Computed values

La2Rh3Ge5 (space group #72) was studied in DFT-r2SCAN, where its shear modulus equals 54.6 GPa, its Young's modulus equals 143 GPa, its Poisson ratio equals 0.31, its density equals 8.36 g/cm³, its hydrostatic bulk modulus equals 125 GPa and its universal anisotropy index equals 0.36.
Within r2SCAN+rVV10, CsBa2YCl8 (space group #10) is found to have a mean Bader basin volume (Cs) of 35.9 Å³, a mean Bader basin volume (Ba) of 27.7 Å³, a mean Bader basin volume (Y) of 14.3 Å³ and a mean Bader basin volume (Cl) of 33.1 Å³.
Within r2SCAN+U, Cr2TiO5 (space group #63) is found to have an electron density of states mass of 2.1 m_e, an effective density of conduction states at 300 K of 7.7e+19 per cm³, a distance to the next conduction band of its spin of 0.06 eV, a distance to the conduction bottom of the other spin of 0.08 eV, a hole mass of 1.2 m_e and a hole density of states mass of 1.1 m_e.
La5Mg4Zn (space group #123) was studied in DFT-r2SCAN, where its formation energy equals -0.2 eV/atom.